crystal & symmetry & system & theory & remark & result \\
\hline
monoclinic ZrO$_{2}$ & - & Sr$_{\mathrm{Zr}}$-Ta$_{\mathrm{Zr}}$ complex, charge -2, spin 1/2, about C1 symmetry, nucleus: Zr with 7 O at 1.99 to 2.32 Å, 3.92 Å from the atom with the most spin & DD-PBE0 on HSE06 geometries & not checked against measurements & quadrupole interaction constant eQV_zz/h for zirconium-91 -35.3 MHz \\
ZrHfO$_{4}$ & #7 & La$_{\mathrm{Hf}}$-Si$_{\mathrm{Hf}}$ complex, polar orthorhombic phase, Hf and Zr in alternate (001) planes, charge 0, spin 1/2, about C1 symmetry, nucleus: Zr with 7 O at 2.06 to 2.33 Å, 2.17 Å from the atom with the most spin & r2SCAN on HSE06 geometries & a lower, rearranged state exists & quadrupole interaction constant eQV_zz/h for zirconium-91 33.4 MHz; N↑ − N↓ in the atom's Voronoi cell 0.002 electrons \\
monoclinic HfO$_{2}$ & - & Lu$_{\mathrm{Hf}}$-Zr$_{\mathrm{Hf}}$ complex, charge +1, spin 1, about C1 symmetry, nucleus: Zr with 7 O at 2.07 to 2.18 Å, part of the defect, 3.69 Å from the atom with the most spin & PBEsol on HSE06 geometries & - & quadrupole interaction constant eQV_zz/h for zirconium-91 -35.6 MHz; N↑ − N↓ in the atom's Voronoi cell -0.014 electrons \\
α-quartz SiO$_{2}$ & #154 & Zr$_{\mathrm{Si}}$-F$_{\mathrm{i}}$ complex, charge 0, spin 1/2, about C1 symmetry, nucleus: Zr with 4 O at 1.91 to 2.16 Å and 1 F at 2.07 Å, part of the defect, 2.16 Å from the atom with the most spin & r2SCAN on HSE06 geometries & the sign means little, as η is near 1 & quadrupole interaction constant eQV_zz/h for zirconium-91 -31.3 MHz \\
wurtzite AlN & - & C$_{\mathrm{N}}$-Zr$_{\mathrm{Al}}$ complex, charge -1, spin 1/2, about Cs symmetry, nucleus: Zr with 4 N at 2.09 to 2.78 Å and 1 C at 2.14 Å, part of the defect and with the most spin & HSE06 & not checked against measurements & quadrupole interaction constant eQV_zz/h for zirconium-91 -21.9 MHz; nuclear quadrupole coupling asymmetry η 0.38 \\
beta-Ga2O3 & C2/m & Li on Ga's site next to Zr on Ga's site, charge 0, spin 1/2, on the Ga site with 4 O at a mean 1.84 Å and the Ga site with 6 O at a mean 2.00 Å, about C1 symmetry, nucleus: Zr with 6 O at 1.92 to 2.29 Å, part of the defect, 4.48 Å from the atom with the most spin & PBEsol on HSE06 geometries & - & quadrupole interaction constant eQV_zz/h for zirconium-91 -51.6 MHz; N↑ − N↓ in the atom's Voronoi cell 0.000 electrons \\
A-La$_{2}$O$_{3}$ & - & point defect Zr$_{\mathrm{La}}$, charge 0, spin 1/2, about Cs symmetry, nucleus: Zr with 5 O at 2.06 to 2.17 Å, part of the defect and with the most spin & PBEsol on HSE06 geometries & not checked against measurements; this charge is never the stable one & quadrupole interaction constant eQV_zz/h for zirconium-91 -65.3 MHz \\
cubic Y2O3 & Ia-3 & Ge on Y's site next to Zr on Y's site, charge +1, spin 1/2, on the Y site with 6 O at a mean 2.28 Å and the Y site with 6 O at a mean 2.28 Å, about C1 symmetry, nucleus: Zr with 6 O at 2.00 to 2.21 Å, part of the defect, 3.87 Å from the atom with the most spin & HSE06 & this charge is never the stable one & quadrupole interaction constant eQV_zz/h for zirconium-91 -43.3 MHz; nuclear quadrupole coupling asymmetry η 0.55; N↑ − N↓ in the atom's Voronoi cell 0.005 electrons; atomic d spin population ρ$_{d}$ (PAW sphere) 0.004 electrons \\